When a C atom (bonded to 3 H and C; one of 6 alike) of intact adsorbed Ti(OiPr)4 on clean (001) face of TiSi$_2$ in the C54 structure (adsorbate coverage of 0.64 per nm²) is calculated with r2SCAN ΔSCF on r2SCAN+rVV10 geometries (remark: not checked against measurements; the thin slab distorts; the surface is metastable, as it has a lower form; the hole is probably overscreened in this small cell; a charge-transfer final state, so the main line may lie higher), the core-level C 1s binding-energy shift (relative to C bonded to 3 H and C in gaseous Ti(OiPr)4, after adding the adsorbate-free surface's work function) is -1.06 eV and the final-state (screening) part of the C 1s shift (relative to C bonded to 3 H and C in gaseous Ti(OiPr)4, after adding the adsorbate-free surface's work function) is -1.44 eV.

We ran optB88-vdW//rev-vdW-DF2 on c-CH$_2$CH$_2$CHCHCH$_2$CHCHCH/Pt(111) (remark: the same calculation in rev-vdW-DF2 missed its lab check) and found that its formation energy (against CH4(g) and H2(g)) is 6.16 eV.

When an In atom (neighbours O at 2.03, 2.07, 2.14, 2.21 and 2.28 Å; nearest metal In at 3.08 Å; 2.16 Å from the defect) at an O vacancy (charge +2; the missing O was bonded to 4 In; nearest metals In at 2.1 Å, In at 2.2 Å, In at 2.5 Å, In at 2.6 Å and Zn at 3.4 Å) in a-InGaZnO (In:Ga:Zn = 10:1:1) is calculated with LAK on r2SCAN geometries (remark: such values missed their lab check, which had only other elements; a learned potential made the glass), the quadrupole coupling C_Q of ¹¹⁵In is -321 MHz and the field-gradient asymmetry η is 0.67.

When the recoil ejection of HF from the surface of α-cristobalite SiO$_2$(101) with 4.9 F per nm², after adding 4.9 HF per nm² (centre-of-mass kick of HF away from the surface along its normal, not covalently bonded, F lying 1.21 Å below the highest atom, 1.63 nm² cell, 0 K) is calculated with r2SCAN molecular dynamics (remark: not checked against measurements; may be off, as the trajectory didn't conserve energy well; the threshold for a recoil of one of its atoms alone could be quite different), the threshold recoil energy is 1.09 eV and the ratio of the threshold recoil energy to the frozen-atom removal energy is 0.99.

When a Zn atom (bonded to 4 O; to 5 O without the defect; 2.36 Å from the defect) at an O vacancy holding one H (charge +1; as H on metal; the missing O was bonded to 2 In and 2 Zn; nearest metals In at 1.9 Å, Zn at 2.0 Å, Zn at 2.4 Å, In at 2.6 Å and Ga at 3.5 Å) in a-InGaZnO (In:Ga:Zn = 5:1:3) is calculated with r2SCAN (remark: not checked against measurements; a learned potential made the glass; without the cell's charged background, about 0.2 eV higher per unit of positive charge; with the core hole its sign may differ), the initial-state Zn 1s binding-energy shift (relative to its element's mean in the defect-free film) is -0.06 eV and the initial-state Zn 1s binding-energy shift (relative to the same atom without the defect) is 0.06 eV.

We ran r2SCAN+rVV10 on the reaction La-O + CH3OH → La-OCH3 + H-O of one molecule with one La-O bond in amorphous La2O3 (at one 2.36 Å bond picked for a low transition state, with the attacked La bonded to 6 O, and the leaving O to 4 La at angles of 98°, 102° and 103° to the bond) (remark: a learned potential made the glass; other bonds change too; the molecule falls apart with no barrier; the attacked bond doesn't fully break) and found that its zero-point correction to the reaction energy (from the free gas and the empty glass) is 0.02 eV.

When the reaction N2H4(g) → N2H3* + H* (dissociative adsorption; N2H3 goes to the In atom and H to the N atom) at two top atoms that face each other across a trough (bare In and bare N) on bare InN(10$\bar{1}$0) (lateral cell area of 1.61 nm²) is calculated with r2SCAN+rVV10 (remark: this method missed its lab check on barriers), the activation barrier (from the adsorbed state) is 0.13 eV, the transition-state energy (relative to the separated reactants) is -1.79 eV and the reverse barrier is 0.66 eV.

When the reaction Si-N + HCl → Si-Cl + H-N of one molecule with one Si-N bond in Si$_2$N$_2$O glass (at the bond with the lowest TS energy found) is calculated with rev-vdW-DF2 on r2SCAN+rVV10 geometries (remark: barely checked against measurements; a learned potential made the glass; probably about 0.2 eV too low, to judge by coupled cluster on molecules; the molecule may have easier ways to react; the attacked bond doesn't fully break), the activation barrier (from the molecule's lowest state beside the bond) is 0.10 eV.

When substitutional Mo on the Si site in NbSi$_2$ in P6$_2$22 (Δμ$_i$ ≤ 0 and vacancy E$_f$ ≥ 0 as the only bounds on the rich limits, no limits from other compounds) is calculated with PBEsol on r2SCAN geometries (remark: not checked against measurements), the solution energy (Nb-rich, Mo from bulk Mo) is 1.63 eV and the solution energy (Si-rich, Mo from bulk Mo) is 2.62 eV.

We ran r2SCAN+rVV10//rev-vdW-DF2 on CH$_3$CH$_2$CH$_3$ on the Si/Ti-terminated (0001) surface of Ti$_5$Si$_3$ (remark: the same calculation in rev-vdW-DF2 missed its lab check; run without spin, with rev-vdW-DF2's change with spin added; the program warned about an electronic state) and found that its adsorption energy (negative if bound) is -0.54 eV and its formation energy (against CH4(g) and H2(g)) is 0.96 eV.

When an O atom (bonded to 1 Ga at 1.85 Å, 1 Zn at 1.89 Å and 1 In at 2.19 Å; 3.6 Å from the defect's centre; 1.7 Å into the amorphous In3GaZn2O8 from the interface) at an In vacancy with added H (charge -2; 2.3 Å into the amorphous In3GaZn2O8 from the interface) in a stack of a-Al$_2$O$_3$/a-In$_3$GaZn$_2$O$_8$ stack is calculated with HSE06 ΔSCF (remark: atoms' shifts narrowly missed their lab check; one small model of the interface; includes a wider rearrangement of the stack; atoms move off their sites), the core-level O 1s binding-energy shift (relative to the same atom without the defect) is -0.14 eV.

We ran RPBE at r2SCAN's lattice on B on Si's site next to Si on Hf's site in HfSiO4 in I41/amd (charge -1, Cs symmetry) and found that its mean distance from B to 2 O neighbours (for the defect's B, 96-site cell, one k-point) is 1.454 Å.

We ran r2SCAN on an In atom (bonded to 5 O; 3.71 Å from the defect) at an O vacancy holding one H (charge +1; as H on metal; the missing O was bonded to 3 In; nearest metals In at 2.0 Å, In at 2.1 Å, In at 2.3 Å, Zn at 2.8 Å and Ga at 3.3 Å) in a-InGaZnO (In:Ga:Zn = 3:1:1) (remark: not checked against measurements; a learned potential made the glass; includes a lasting rearrangement of the glass; without the cell's charged background, about 0.2 eV higher per unit of positive charge; with the core hole its sign may differ) and found that its initial-state In 1s binding-energy shift (relative to its element's mean in the defect-free film) is -0.05 eV and its initial-state In 1s binding-energy shift (relative to the same atom without the defect) is -0.09 eV.

When Sb on Se's site in MgZnSe2 in P-4m2 (an ordered alloy) is calculated with DD-RSH-CAM, the distance from the Sb atom to its nearest neighbour, Se (charge +3) is 2.58 Å, the displacement of the Sb atom from the lattice site (charge +3) is 1.72 Å, the distance from the Sb atom to its nearest neighbour, Zn (charge +1) is 2.65 Å, the displacement of the Sb atom from the lattice site (charge +1) is 0.62 Å, the distance from the Sb atom to its nearest neighbour, Zn (charge 0) is 2.59 Å and the displacement of the Sb atom from the lattice site (charge 0) is 0.12 Å.

We ran dielectric-dependent range-separated hybrid r2SCAN on isolated Zr adatom on an unsupported hBN monolayer (remark: a charge is only barely stable; such values missed their lab check) and found that its transition level above valence band (+2/+1) is 0.05 eV and its transition level relative to the vacuum level (+2/+1) is -7.80 eV.

When a complex of substitutional Al on the Zr site and substitutional Ta on the Hf site in HfZrO$_4$ in Pc (ordered alloy, lowest-energy configuration for each charge state) is calculated with r2SCAN (remark: its two charges lie on unlike sites or axes; not checked against measurements), the transition level above valence band (-1/-2) is 4.37 eV, the pressure coefficient of the transition level's height above the valence band (-1/-2) is 41 meV/GPa and the pressure coefficient of the transition level's depth below the conduction band (-1/-2) is -28 meV/GPa.

When a suspended (111)-oriented film, 1.85 nm in thickness, of ScAl in Pm$\bar{3}$m (19-atomic-layer slab, Al termination on both surfaces, 300 K, current ∥ [1$\bar{2}$1]) is calculated with RPBE on rescaled r2SCAN geometries (remark: not checked against measurements), the ballistic conductance per width is 5.78 G₀/nm, the ballistic conductance per cross-sectional area is 0.239 ×10¹⁵ S/m², the ratio to the bulk's ballistic conductance per area is 0.624 and the ratio to the bulk's conductivity (at the same constant relaxation time) is 0.322.

We ran PBEsol ΔSCF on HSE06 geometries on a Si atom (bonded to 3 Si at 2.37 Å; 2.2 Å from the defect's centre; 3.3 Å into the Si from the interface) at a Si vacancy (charge -2; 2.1 Å into the Si from the interface) in a stack of SiO$_2$/Si(001) (biaxial strain: 1.5%, compressive) (remark: atoms' shifts narrowly missed their lab check; one small model of the interface; the frozen core made Si's shifts 12% too large in test molecules) and found that its core-level Si 2p binding-energy shift (relative to the same atom without the defect) is -1.30 eV, its initial-state part of the Si 2p shift (relative to the same atom without the defect) is -1.21 eV and its final-state (screening) part of the Si 2p shift (relative to the same atom without the defect) is -0.09 eV.

When the reaction Si-N + H2S → Si-SH + H-N of one molecule with one Si-N bond in amorphous SiOCN with 11% H (modelled as Si40O40N18C10H14) (lowest found in a search over such bonds) is calculated with PBE0-D3(BJ) on r2SCAN+rVV10 geometries (remark: barely checked against measurements; the glass is a bond-switching model; probably about 0.2 eV too low, to judge by coupled cluster on molecules; the attacked bond doesn't fully break), the transition-state energy (relative to the free gas and the empty glass) is 0.06 eV.

When the reaction 3 AlH3(N(CH3)3)(g) + WF6(g) → W(s) + 3 AlHF2(g) + 3 N(CH3)3(g) + 3 H2(g) is calculated with ωB97M(2) with measured sublimation enthalpies (remark: the same calculation in ωB97M-V missed its lab check), the reaction enthalpy at 298 K is -4.18 eV.

When the amorphous phase of Mo$_{30}$Si$_{45}$C$_{25}$ (from a melt-quench simulation) is calculated with r2SCAN on PBEsol geometries (remark: some light atoms bonded to each other; a learned potential made the glass), the rough share of the projected density of states at the Fermi level (on Mo) is 82 %, the rough share of the projected density of states at the Fermi level (on Si) is 11 % and the rough share of the projected density of states at the Fermi level (on C) is 7 %.

When the reaction Ni(iPr-dad)2* → Ni(CH3CH(CH3)NCHCHNC(CH3)CH3)(iPr-dad)* + H* on Ni/Si-terminated NiSi(010) (axes b < a < c) (iPr-dad: 1,4-diisopropyl-1,4-diazabutadiene) is calculated with harmonic transition-state theory on rev-vdW-DF2 (remark: this method missed its lab check on barriers), the log10 of the forward rate constant in s⁻¹ (200 °C) is 2.6, the log10 of the forward rate constant in s⁻¹ (300 °C) is 4.5, the log10 of the forward rate constant in s⁻¹ (400 °C) is 5.8, the log10 of the backward rate constant in s⁻¹ (300 °C, per site at unit coverages) is -3.2 and the log10 of the reaction probability per collision from the gas (300 °C) is 0.0.

When the reactant complex of the gas-phase protolysis MoO2I2 + H2O2 → MoO2(OOH)I + HI (singlet) is calculated with ωB97X-D3(BJ), the entropy at 298 K and 1 bar relative to the separated reactants is -154.4 J/(mol K) and the total Hirshfeld charge on the first reactant's atoms is -0.06 e.

When CdS in F$\bar{4}$3m (tensile loading in the [111] direction, uniaxial stress state) is calculated with r2SCAN, the distance between the Cd-S neighbours that the load stretches most (at 0% tensile strain) is 2.544 Å, the distance between the Cd-S neighbours that the load stretches most (at 1% tensile strain) is 2.550 Å, the distance between the Cd-S neighbours that the load stretches most (at 2.5% tensile strain) is 2.560 Å, the distance between the Cd-S neighbours that the load stretches most (at 5% tensile strain) is 2.582 Å, the distance between the Cd-S neighbours that the load stretches most (at 7.5% tensile strain) is 2.611 Å and the distance between the Cd-S neighbours that the load stretches most (at 10% tensile strain) is 2.648 Å.

When Si–N bond cleavage in SiF$_3$-N(CH$_3$)SiH$_3$ (a cluster model of SiCN) by HF$_2$⁻ in aqueous solution (3 extra explicit H2O, [etchant] = 1 M, associative pathway) is calculated with ωB97M-V/C-PCM//B3LYP-D4 (remark: this method missed its lab check; the change with temperature is unreliable; ωB97M-V's Si-N barriers are far below those from measured etch rates), the log10 of the Eyring rate per bond in s⁻¹ (80 °C, 1 mol/L of etchant) is 6.5.

We ran HSE06 on the Ag interstitial in baddeleyite-type HfO$_2$ (charge 0, spin 1/2, about C1 symmetry, nucleus: O with 3 Hf at 2.15 to 2.16 Å and 1 Ag at 2.18 Å, 2.18 Å from the atom with the most spin) (remark: this charge is never the stable one; the sign means little, as η is near 1) and found that its quadrupole coupling eQVzz/h of ¹⁷O is 1.54 MHz and its field-gradient asymmetry η is 0.97.

When the recoil ejection of GeCl from the surface of Ge(100)-2×1 fully covered by Cl-Ge-Ge-Cl dimers (kick 25° from the outward normal at a random open azimuth to the group GeCl as a whole, which has 3 Ge-Ge bonds to the surface and whose Ge lies 2.03 Å below the highest atom, 1.28 nm² cell at 0 K, one trajectory after a recoil of 6.356 eV, the departing fragment being the kicked atoms with any ligands that hung on them, less any that have broken away) is calculated with r2SCAN molecular dynamics, the kinetic energy of the departing fragment along the normal (at 198.44 fs) is 0.68 eV, the kinetic energy of the departing fragment along the normal (at 242.41 fs) is 0.56 eV, the kinetic energy of the departing fragment along the normal (at 304.89 fs) is 0.45 eV and the kinetic energy of the departing fragment along the normal (at 354.01 fs) is 0.46 eV.

When N on C's site with added H near the SiO$_2$/4H-SiC(11$\bar{2}$0) interface (interface 1, 2.4 Å inside the 4H-SiC) is calculated with r2SCAN (remark: one site in one model; involves a charge that breaks a bond of the interface's own; the passivant doesn't stay bonded at the defect; not checked against measurements), the binding energy (positive if bound) relative to interstitial H 6.8 Å into the 4H-SiC (Fermi level at mid-gap of 4H-SiC) is 3.04 eV and the binding energy (positive if bound) relative to interstitial H 6.8 Å into the 4H-SiC (Fermi level at the CBM of 4H-SiC) is 0.94 eV.

We ran r2SCAN + harmonic transition-state theory on an As dangling-bond defect (Ga2In back-bonded) in the near-interface region of the Al$_2$O$_3$/In$_{0.5}$Ga$_{0.5}$As(110) stack (1.0 Å into the In0.5Ga0.5As from interface 1, the upper (110) face of In0.5Ga0.5As against Al2O3, total charge 0, reaction: As• + NH3 → As-NH2 + H) (remark: one path at one site in one model; the released atom ends up bonded, not free; an end point may not be fully relaxed; more than one step, with one saddle converged; only H's modes are counted; no tunnelling; not checked against measurements) and found that its kinetic isotope effect on the reverse rate, hydrogen over deuterium (at 125 °C) is 2.7 and its kinetic isotope effect on the reverse rate, hydrogen over deuterium (at 400 °C) is 1.8.

We ran rev-vdW-DF2 on the band of the Zr-O stretch of O bonded to Mo and three Zr (mixed with the Mo-O stretch of O bonded to Mo and three Zr; Zr-O stretch of O bonded to Mo and Zr; one mode per cell) at the reacting site after the step O-H* + MoO2Cl2 → O-MoO2Cl* + HCl on hydroxylated monoclinic ZrO$_2$($\bar{1}$11) (bridging OH density 4.5 nm⁻²) (A$_{cell}$ = 1.3 nm²) (remark: such values missed their lab check in r2SCAN+rVV10; the product may have lower forms; less sure, as it couples to atoms that were held) and found that its harmonic wavenumber is 509 cm-1.

We ran harmonic transition-state theory on r2SCAN+rVV10//rev-vdW-DF2 on the reaction Al(N(CH3)2)3* → Al(N(CH3)2)2* + N(CH3)2* on Al-terminated RuAl(100) precovered with 1.9 chd per nm² (1.61 nm² cell, chd: 1,3-cyclohexadiene) (remark: the same calculation in rev-vdW-DF2 missed its lab check on clean surfaces' barriers; the layer rearranges into a higher form than its reference, and a lower one may exist; may be too fast, as any rise to the separated fragments isn't counted) and found that its log10 of the forward rate constant in s⁻¹ (200 °C) is 4.6, its log10 of the forward rate constant in s⁻¹ (300 °C) is 6.1, its log10 of the forward rate constant in s⁻¹ (400 °C) is 7.1 and its log10 of the reaction probability per collision from the gas (300 °C, if the layer doesn't block it) is -3.6.

When the aqueous cleavage of the Si-O bond of Si(OH)3-OSi(OSiH3)3 (a cluster model of SiO2) by HF2⁻ (3 further explicit waters, etchant at 1 mol/L, associative path) is calculated with B3LYP-D4/C-PCM (remark: this method missed its lab check), the Gibbs energy rise at 25 °C (between the two points that set ωB97M-V's barrier) is 59.1 kJ/mol.